When an atomically thin sheet of Mn2S2Se (on the lattice of Ti2S2Se) is calculated with GGA-PBE (remark: doubtful: the average over energy may be far from the value at the Fermi level itself, and can even change the other way), the electron spin polarization in an energy window around EF is 84.26 %.
When CeTi2Ga2Sb (cerium titanium gallium antimonide) (#99) is calculated with GGA-PBE, the electron spin polarization in an energy window around EF is 49.44 % and the max. atomic spin moment ms is 0.617 μ_B.
When the Pt-Fe compound PtFe5 (#12) (on the lattice of PtNi5) is calculated with GGA-PBE, the electron spin polarization in an energy window around EF is -16.26 % and the max. atomic spin moment ms is 2.529 μ_B.
When L21 VMn2Al is calculated with GGA-PBE (remark: doubtful: the average over energy may be far from the value at the Fermi level itself, and can even change the other way), the electron spin polarization in an energy window around EF is -82.61 %.